Simulation summary

Formula & Space group & Case & Theory & Remark & Highest Γ-point phonon frequency [cm⁻¹] \\
\hline
HfTiCl8 & P2 & +1.5% uniaxial strain along [001] & PBE+D3(BJ) & without LO-TO splitting & 440 \\